First-principles data

Task: estimate the r²SCAN result for ordered Mg₀.₅Cd₀.₅S (P4/mmm, #123).
Answer: electron density of states mass 0.24 m_e, effective density of conduction states at 300 K 2.9e+18 per cm³, distance to the next conduction band 1.82 eV, hole mass 0.51 m_e, hole density of states mass 1.8 m_e and effective density of valence states at 300 K 5.9e+19 per cm³

Q: What does r²SCAN give for GeHgK₂O₄ (I4̄, #82)?
A: The electron density of states mass is 0.45 m_e, the effective density of conduction states at 300 K is 7.6e+18 per cm³, the distance to the next conduction band is 4.35 eV, the hole mass is 8.3 m_e, the hole density of states mass is 12 m_e and the effective density of valence states at 300 K is 1e+21 per cm³.